DFT results

formula; symmetry; case; method; remark; result
Si₃Ge (space group P-4m2) with substitutional P occupying 6.25% of the Ge sublattice (7.5×10²⁰ atoms/cm³); -; atomically ordered alloy, neutral dopants on a regular lattice, r2SCAN cell of the dopant-free crystal, SOC off; TASK on r2SCAN geometries; the same calculation in HSE06 missed its lab check; computed change in the band gap (undoped host with as many electrons in jellium) -0.025 eV
Ir(CH₂CHCH₂)₂(CH₂CHCH)(a) → Ir(CH₂CHCH₂)₂(a) + CH₂CHCH(a) on the iridium (211) surface; -; -; optB88-vdW//rev-vdW-DF2; the same calculation in rev-vdW-DF2 missed its lab check; activation barrier from the adsorbed reactant 0.18 eV
the gas-phase dissociation WHCl5⁺ (rearranged) → WHCl4 + Cl⁺; -; -; ωB97M-V//ωB97X-D3(BJ); not checked against measurements; dissociation energy at 0 K 7.71 eV
Ru(0001) with adsorbed AsH₃ and no other surface species or termination layer; -; molecular adsorbate, areal density 0.99 nm⁻²; vdW-DF2; at best metastable, as a reacted form is lower in r2SCAN+rVV10; shortest bond from adsorbate As to surface Ru 2.55 Å
β-phase Ga₂O₃ (C2/m) at a doping level of 3.2×10²¹ cm⁻³ (Sb substituting for 8.33% of the Ga atoms); -; dopants: neutral and periodic, site neighbors: 6 O, lattice: undoped r2SCAN, site symmetry: m, SOC: off; HSE06 on r2SCAN geometries; not checked against measurements; "shift of the valence band edge on doping (aligned at the host's cores) -0.040 eV; spectral weight kept by the valence band edge 85 %; share of the valence band edge on Sb 0.5 %"
clean Cu(111) surface; -; "surface Cu atom (bonded to 9 Cu, and to Mo of the adsorbate; 0.1 Å below the adsorbate-free surface's top heavy atom) beside the adsorbed product of the step MoOCl4 → MoOCl3* + Cl*, adsorbed at an areal density of 1.14/nm²"; PBEsol ΔSCF on r2SCAN+rVV10 geometries; "its lab check passed, but had no case like this; may be in another magnetic state; the product may have lower forms"; "core-level Cu 2p3/2 binding energy (from the Fermi level, calibrated to one measured line) 932.97 eV; core-level Cu 2p3/2 binding-energy shift (relative to the substrate's own line) 0.16 eV"
(0001) facet of LaF₃; -; reaction La(dmae)* + 2 F* → La vacancy + LaF2(dmae)(g) (dmae = 2-dimethylaminoethoxide) at a top La atom (originally bonded to 9 F), periodic surface cell, 1.33 nm² in area; RPBE//r2SCAN+rVV10; not checked against measurements; desorption energy of the etch product 2.63 eV
gaseous Sn(allyl); -; name: (allyl)tin; ωB97X-D3(BJ); -; "shortest Sn-C distance (center to ligand) 2.394 Å; longest Sn-C distance (center to ligand) 2.421 Å"
amorphous InGaZnO4; -; "Zn atom (bonded to 3 O; to 4 O without the defect; 1.70 Å from the defect) at an O vacancy holding one H (charge -1; as H on metal; the missing O was bonded to 3 In and 1 Zn; nearest metals Zn at 1.5 Å, Zn at 1.7 Å, Zn at 1.8 Å, Zn at 2.4 Å and Zn at 3.2 Å)"; LAK on r2SCAN geometries; "such values missed their lab check; a learned potential made the glass; metals trap two of the electrons, and in HSE06 such forms are almost never as stable as charge +1; includes a lasting rearrangement of the glass"; quadrupole coupling C_Q of ⁶⁷Zn 16.6 MHz
diamond cubic Si; -; Au-C pair (Au_Si–Cᵢ), q = -2, point group Cs; RPBE at r2SCAN's lattice; -; mean distance from C to 3 Si neighbours (for the defect's C, 64-site cell, one k-point) 1.833 Å
PbY₃C; Pm3̄m; r2SCAN lattice parameters and atomic positions; HSE06; -; "ballistic conductance per area (across the (001) plane) 0.367 ×10¹⁵ S/m²; ballistic conductance per area (across the (110) plane) 0.344 ×10¹⁵ S/m²; ballistic conductance per area (across the (111) plane) 0.342 ×10¹⁵ S/m²"
gas-phase dissociative ionization e⁻ + Ir(acac)(C4H6) → Ir(acac) + 1,3-C4H6⁺ + 2 e⁻; -; acac: acetylacetonato, ligand: butadiene; PBE0-D3(BJ)//ωB97X-D3(BJ); not checked against measurements; thermochemical threshold energy at 0 K 12.92 eV
4H-SiC; P6₃mc; In-on-Si substitution (InSi), polytype 4H, site Si_h, q = -1, N_def = 1E20 cm^-3, carrier scattering excluded, direction-averaged; HSE06 (partly with r2SCAN force constants) + T-matrix and Boltzmann transport; "the same calculation in r2SCAN missed its lab check on dopants that give free carriers; the defect's scattering is probably a little low; from a small supercell, whose images affect the defect strongly"; "lattice thermal conductivity at 300 K (free paths limited by boundaries to 20 nm) 26.4 W/(m K); lattice thermal conductivity at 300 K (free paths limited by boundaries to 100 nm) 56.7 W/(m K); lattice thermal conductivity at 300 K (free paths limited by boundaries to 1000 nm) 91.5 W/(m K)"
Al(CH3CH(CH2)CH3)2Cp adsorbed on Al-terminated Al3Ti(110); -; -; rev-vdW-DF2; this method missed its lab check on binding energies; "harmonic free energy of adsorption at 10 Pa (200 °C) 0.58 eV; harmonic free energy of adsorption at 10 Pa (300 °C) 0.87 eV; harmonic free energy of adsorption at 10 Pa (400 °C) 1.16 eV"
Ni(CH₃N(CH₃)CH₂CHN(CH₃)CH₃)Cl₂ surface species on the (111) facet of Ni; -; -; rev-vdW-DF2; some starts fell apart, so it may be short-lived; "shortest bond from adsorbate Ni to surface Ni 2.38 Å; shortest bond from adsorbate C to surface Ni 2.11 Å; shortest bond from adsorbate Cl to surface Ni 2.24 Å; longest C-N bond length within the adsorbate 1.49 Å; C-C bond length within the adsorbate 1.53 Å; Ni-N bond length within the adsorbate 2.08 Å"
gas-phase reaction AlH2(CH3CH(CH3)O) → AlH2(CH3) + CH3CHO; -; -; PBE0-D3(BJ); not checked against measurements; "reaction enthalpy at 298 K 176.1 kJ/mol; reaction entropy at 298 K and 1 bar 186 J/(mol K)"